TiO2 in the rutile structure with Ga on 2 of the Ti sites and 1 O site left vacant in 8 formula units, lowest-energy configuration found, (101) film epitaxially strained to MoO2, space group P1, ideal rutile axes, single domain at 0 K and constant strain | r2SCAN+rVV10 with PBEsol's Born charges and ε∞ (remark: this method missed its lab check; for one orientation of the dopants; r2SCAN+rVV10 missed a lab check of how strain shifts anatase's soft mode; undoped rutile TiO2 comes out much too soft) | polarization induced by 1 MV/cm (normal to the film, in the softer sense): 4.30 μC/cm² | energy density stored at 1 MV/cm (normal to the film, in the softer sense): 2.18 J/cm³
perovskite SrTiO3 with 4 Sr replaced by Ba in a supercell of 8 formula units, one quasi-random cell, (001) film at -1% biaxial strain, space group P42mc, pseudocubic axes a ≤ b, single domain at 0 K and fixed strain | DFT (LDA) (remark: the same calculation in r2SCAN+rVV10 missed its lab check; for one orientation of the dopants; the cell is polar, so this may be a frozen ferroelectric's response; r2SCAN+rVV10 missed a lab check of how strain shifts anatase's soft mode; omits the quantum motion that keeps real SrTiO3 non-polar) | polarization induced by 1 MV/cm (normal to the film, in the softer sense): 6.24 μC/cm² | energy density stored at 1 MV/cm (normal to the film, in the softer sense): 3.42 J/cm³
CaTiO3 crystallized in a perovskite lattice, (111) film at +2% biaxial strain, space group Pc, pseudocubic axes a ≤ b ≤ c, single domain at 0 K and fixed strain | DFT (LDA) (remark: the same calculation in r2SCAN+rVV10 missed its lab check; the cell is polar, so this may be a frozen ferroelectric's response; r2SCAN+rVV10 missed a lab check of how strain shifts anatase's soft mode; r2SCAN+rVV10 overestimates undoped CaTiO3's permittivity) | polarization induced by 1 MV/cm (normal to the film, in the softer sense): 20.27 μC/cm² | energy density stored at 1 MV/cm (normal to the film, in the softer sense): 7.37 J/cm³
anatase TiO2 with 1 Si for Ti in 8 formula units, (101) film at -2% biaxial strain, space group Cm, the ideal anatase cell's axes, single domain at 0 K and fixed strain | r2SCAN+rVV10 with PBEsol's Born charges and ε∞ (remark: this method missed its lab check; r2SCAN+rVV10 missed a lab check of how strain shifts anatase's soft mode) | polarization induced by 1 MV/cm (normal to the film, in the softer sense): 3.83 μC/cm² | energy density stored at 1 MV/cm (normal to the film, in the softer sense): 1.90 J/cm³
perovskite SrTiO3, (110) film at -0.5% biaxial strain, space group P1, pseudocubic axes a ≤ b, single domain at 0 K and fixed strain | DFT-PBEsol (remark: the same calculation in r2SCAN+rVV10 missed its lab check; functionals disagree on whether it's polar; seems to include a switch that may be irreversible; the cell is polar, so this may be a frozen ferroelectric's response; its symmetry isn't settled; r2SCAN+rVV10 missed a lab check of how strain shifts anatase's soft mode; omits the quantum motion that keeps real SrTiO3 non-polar) | polarization induced by 1 MV/cm (normal to the film, in the softer sense): 29.99 μC/cm² | energy density stored at 1 MV/cm (normal to the film, in the softer sense): 8.32 J/cm³
rutile TiO2, (101) film strained 50% of the way to the lattice of SnO2, space group P1, the ideal rutile cell's axes, single domain at 0 K and fixed strain | r2SCAN+rVV10 with PBEsol's Born charges and ε∞ (remark: this method missed its lab check; its symmetry isn't settled; r2SCAN+rVV10 missed a lab check of how strain shifts anatase's soft mode; undoped rutile TiO2 comes out much too soft) | polarization induced by 1 MV/cm (normal to the film, in the softer sense): 30.16 μC/cm² | energy density stored at 1 MV/cm (normal to the film, in the softer sense): 15.54 J/cm³
rutile TiO2 with 1 Ti replaced by Al and 1 interstitial hydrogen in a supercell of 8 formula units, most stable configuration considered, (001) epilayer with 0% biaxial strain, P1 symmetry, undistorted rutile axes ordered so that a ≤ b, one domain, fixed cell, 0 K | DFT-PBEsol (remark: the same calculation in r2SCAN+rVV10 missed its lab check; r2SCAN+rVV10 missed a lab check of how strain shifts anatase's soft mode; undoped rutile TiO2 comes out much too soft) | polarization induced by 1 MV/cm (normal to the film, in the softer sense): 13.56 μC/cm² | energy density stored at 1 MV/cm (normal to the film, in the softer sense): 6.25 J/cm³
perovskite SrTiO3 with 1 Ti replaced by Hf in a supercell of 4 formula units, (001)-oriented film under 0% epitaxial strain, P1 symmetry, pseudocubic axes a ≤ b, monodomain at 0 K and fixed strain | r2SCAN+rVV10 with PBEsol's Born charges and ε∞ (remark: this method missed its lab check; for one orientation of the dopants; the cell is polar, so this may be a frozen ferroelectric's response; r2SCAN+rVV10 missed a lab check of how strain shifts anatase's soft mode; omits the quantum motion that keeps real SrTiO3 non-polar) | polarization induced by 1 MV/cm (normal to the film, in the softer sense): 5.83 μC/cm² | energy density stored at 1 MV/cm (normal to the film, in the softer sense): 3.23 J/cm³
anatase TiO2 with 1 Sn for Ti in 8 formula units, (101) film at -2% biaxial strain, space group Cm, the ideal anatase cell's axes, single domain at 0 K and fixed strain | DFT-PBEsol (remark: the same calculation in r2SCAN+rVV10 missed its lab check; r2SCAN+rVV10 missed a lab check of how strain shifts anatase's soft mode) | polarization induced by 1 MV/cm (normal to the film, in the softer sense): 5.84 μC/cm² | energy density stored at 1 MV/cm (normal to the film, in the softer sense): 2.89 J/cm³
perovskite SrTiO3 with 1 Ti replaced by Zr in a supercell of 4 formula units, (001)-oriented film under -2% epitaxial strain, P4 symmetry, pseudocubic axes a ≤ b, monodomain at 0 K and fixed strain | r2SCAN+rVV10 with PBEsol's Born charges and ε∞ (remark: this method missed its lab check; for one orientation of the dopants; the cell is polar, so this may be a frozen ferroelectric's response; r2SCAN+rVV10 missed a lab check of how strain shifts anatase's soft mode; omits the quantum motion that keeps real SrTiO3 non-polar) | polarization induced by 1 MV/cm (normal to the film, in the softer sense): 3.66 μC/cm² | energy density stored at 1 MV/cm (normal to the film, in the softer sense): 1.85 J/cm³
perovskite SrTiO3 with 1 Sr replaced by Ba in a supercell of 4 formula units, (001) film at -3% biaxial strain, space group Cmm2, pseudocubic axes a ≤ b, single domain at 0 K and fixed strain | DFT-PBEsol (remark: the same calculation in r2SCAN+rVV10 missed its lab check; for one orientation of the dopants; the cell is polar, so this may be a frozen ferroelectric's response; r2SCAN+rVV10 missed a lab check of how strain shifts anatase's soft mode; omits the quantum motion that keeps real SrTiO3 non-polar) | polarization induced by 1 MV/cm (normal to the film, in the softer sense): 3.17 μC/cm² | energy density stored at 1 MV/cm (normal to the film, in the softer sense): 1.60 J/cm³
perovskite SrTiO3 with 1 Ti replaced by Zr in a supercell of 4 formula units, (001)-oriented film clamped to a SrVO3 substrate lattice, P4 phase, pseudocubic axes with a ≤ b, monodomain at 0 K and fixed strain | DFT-PBEsol (remark: the same calculation in r2SCAN+rVV10 missed its lab check; for one orientation of the dopants; the cell is polar, so this may be a frozen ferroelectric's response; r2SCAN+rVV10 missed a lab check of how strain shifts anatase's soft mode; omits the quantum motion that keeps real SrTiO3 non-polar) | polarization induced by 1 MV/cm (normal to the film, in the softer sense): 4.06 μC/cm² | energy density stored at 1 MV/cm (normal to the film, in the softer sense): 2.05 J/cm³
perovskite SrTiO3 with 3 Sr replaced by Ba in a supercell of 4 formula units, lowest arrangement found, (111) film at +2% biaxial strain, space group Pm, pseudocubic axes a ≤ b ≤ c, single domain at 0 K and fixed strain | DFT-PBEsol (remark: the same calculation in r2SCAN+rVV10 missed its lab check; for one orientation of the dopants; the cell is polar, so this may be a frozen ferroelectric's response; r2SCAN+rVV10 missed a lab check of how strain shifts anatase's soft mode; omits the quantum motion that keeps real SrTiO3 non-polar) | polarization induced by 1 MV/cm (normal to the film, in the softer sense): 3.98 μC/cm² | energy density stored at 1 MV/cm (normal to the film, in the softer sense): 1.99 J/cm³
rock-salt MgO with 4 Be for Mg in 16 formula units, one quasi-random cell, (001) film clamped to the lattice of NbN, space group P1, pseudocubic axes a ≤ b, single domain at 0 K and fixed strain | r2SCAN+rVV10 with PBEsol's Born charges and ε∞ (remark: not checked against measurements; the rock-salt cell is far from its ideal form; r2SCAN+rVV10 missed a lab check of how strain shifts anatase's soft mode; r2SCAN+rVV10 misses the rise in permittivity seen in real (Be,Mg)O films) | polarization induced by 1 MV/cm (normal to the film, in the softer sense): 0.76 μC/cm² | energy density stored at 1 MV/cm (normal to the film, in the softer sense): 0.39 J/cm³
rutile TiO2 with 2 Al for Ti and 1 O vacancy in 16 formula units, lowest arrangement found, (110) film strained 50% of the way to the lattice of SnO2, space group Cm, the ideal rutile cell's axes a ≤ b, single domain at 0 K and fixed strain | DFT-PBEsol (remark: the same calculation in r2SCAN+rVV10 missed its lab check; the rutile cell can't hold a distortion that may lower it; for one orientation of the dopants; the cell is polar, so this may be a frozen ferroelectric's response; r2SCAN+rVV10 missed a lab check of how strain shifts anatase's soft mode; undoped rutile TiO2 comes out much too soft) | polarization induced by 1 MV/cm (normal to the film, in the softer sense): 3.68 μC/cm² | energy density stored at 1 MV/cm (normal to the film, in the softer sense): 1.83 J/cm³
rutile TiO2 with 2 La for Ti and 1 O vacancy in 8 formula units, lowest arrangement found, (110) film at -2% biaxial strain, space group P1, the ideal rutile cell's axes a ≤ b, single domain at 0 K and fixed strain | DFT-PBEsol (remark: the same calculation in r2SCAN+rVV10 missed its lab check; the rutile cell is probably only metastable; the rutile cell is partly reconstructed; for one orientation of the dopants; r2SCAN+rVV10 missed a lab check of how strain shifts anatase's soft mode; undoped rutile TiO2 comes out much too soft) | polarization induced by 1 MV/cm (normal to the film, in the softer sense): 1.15 μC/cm² | energy density stored at 1 MV/cm (normal to the film, in the softer sense): 0.58 J/cm³
(Al, Ta) co-doped rutile TiO2 with 1 Al and 1 Ta on Ti sites in 8 formula units, most energetically favorable configuration examined, (110) film with -2% biaxial misfit strain, symmetry Cm, ideal rutile parent-cell axes a ≤ b, constant-strain monodomain response at 0 K | DFT-PBEsol (remark: the same calculation in r2SCAN+rVV10 missed its lab check; for one orientation of the dopants; the cell is polar, so this may be a frozen ferroelectric's response; r2SCAN+rVV10 missed a lab check of how strain shifts anatase's soft mode; undoped rutile TiO2 comes out much too soft) | polarization induced by 1 MV/cm (normal to the film, in the softer sense): 8.91 μC/cm² | energy density stored at 1 MV/cm (normal to the film, in the softer sense): 4.59 J/cm³
perovskite SrTiO3:La,Al (1 La_Sr + 1 Al_Ti per 4 f.u.), (110) film, 0% biaxial misfit strain, most stable of the configurations tested, P1 phase, pseudocubic frame with a ≤ b, mechanically clamped single domain at 0 K | DFT-PBEsol (remark: the same calculation in r2SCAN+rVV10 missed its lab check; for one orientation of the dopants; seems to include a switch that may be irreversible; the cell is polar, so this may be a frozen ferroelectric's response; r2SCAN+rVV10 missed a lab check of how strain shifts anatase's soft mode; omits the quantum motion that keeps real SrTiO3 non-polar) | polarization induced by 1 MV/cm (normal to the film, in the softer sense): 17.79 μC/cm² | energy density stored at 1 MV/cm (normal to the film, in the softer sense): 5.02 J/cm³
TiO2 in the rutile structure with Al on 2 of the Ti sites and 1 O site left vacant in 8 formula units, most energetically favorable configuration examined, (001) film with +2% biaxial misfit strain, symmetry Cm, ideal rutile parent-cell axes a ≤ b, constant-strain monodomain response at 0 K | DFT (LDA) (remark: the same calculation in r2SCAN+rVV10 missed its lab check; r2SCAN+rVV10 missed a lab check of how strain shifts anatase's soft mode; undoped rutile TiO2 comes out much too soft) | polarization induced by 1 MV/cm (normal to the film, in the softer sense): 6.61 μC/cm² | energy density stored at 1 MV/cm (normal to the film, in the softer sense): 3.30 J/cm³
rutile TiO2 with 2 Al for Ti and 1 O vacancy in 16 formula units, lowest arrangement found, (101) film at +1% biaxial strain, space group P1, the ideal rutile cell's axes, single domain at 0 K and fixed strain | r2SCAN+rVV10 with PBEsol's Born charges and ε∞ (remark: this method missed its lab check; the rutile cell can't hold a distortion that may lower it; for one orientation of the dopants; seems to include a switch that may be irreversible; the cell is polar, so this may be a frozen ferroelectric's response; r2SCAN+rVV10 missed a lab check of how strain shifts anatase's soft mode; undoped rutile TiO2 comes out much too soft) | polarization induced by 1 MV/cm (normal to the film, in the softer sense): 23.17 μC/cm² | energy density stored at 1 MV/cm (normal to the film, in the softer sense): 5.31 J/cm³
layered Ruddlesden-Popper perovskite Sr5Ti4O13, (001) film at +0.5% biaxial strain, space group Cc, the ideal Ruddlesden-Popper cell's axes a ≤ b, single domain at 0 K and fixed strain | DFT-PBEsol (remark: the same calculation in r2SCAN+rVV10 missed its lab check; functionals disagree on whether it's polar; the cell is polar, so this may be a frozen ferroelectric's response; r2SCAN+rVV10 missed a lab check of how strain shifts anatase's soft mode) | polarization induced by 1 MV/cm (normal to the film, in the softer sense): 4.08 μC/cm² | energy density stored at 1 MV/cm (normal to the film, in the softer sense): 2.04 J/cm³
rock-salt MgO with 1 Be for Mg in 16 formula units, (001) film at +1% biaxial strain, space group Cm, pseudocubic axes a ≤ b, single domain at 0 K and fixed strain | DFT-PBEsol (remark: not checked against measurements; r2SCAN+rVV10 missed a lab check of how strain shifts anatase's soft mode; r2SCAN+rVV10 misses the rise in permittivity seen in real (Be,Mg)O films) | polarization induced by 1 MV/cm (normal to the film, in the softer sense): 0.78 μC/cm² | energy density stored at 1 MV/cm (normal to the film, in the softer sense): 0.39 J/cm³
SrTiO3 crystallized in a perovskite lattice, (111) film clamped to the lattice of BaSnO3, space group Cc, pseudocubic axes a ≤ b ≤ c, single domain at 0 K and fixed strain | DFT (LDA) (remark: the same calculation in r2SCAN+rVV10 missed its lab check; the cell is polar, so this may be a frozen ferroelectric's response; r2SCAN+rVV10 missed a lab check of how strain shifts anatase's soft mode; omits the quantum motion that keeps real SrTiO3 non-polar) | polarization induced by 1 MV/cm (normal to the film, in the softer sense): 3.14 μC/cm² | energy density stored at 1 MV/cm (normal to the film, in the softer sense): 1.57 J/cm³
perovskite SrTiO3, (111) film clamped to the lattice of SrIrO3, space group Cc, pseudocubic axes a ≤ b ≤ c, single domain at 0 K and fixed strain | r2SCAN+rVV10 with PBEsol's Born charges and ε∞ (remark: this method missed its lab check; functionals disagree on how polar it is; seems to include a switch that may be irreversible; the cell is polar, so this may be a frozen ferroelectric's response; r2SCAN+rVV10 missed a lab check of how strain shifts anatase's soft mode; omits the quantum motion that keeps real SrTiO3 non-polar) | polarization induced by 1 MV/cm (normal to the film, in the softer sense): 35.11 μC/cm² | energy density stored at 1 MV/cm (normal to the film, in the softer sense): 6.85 J/cm³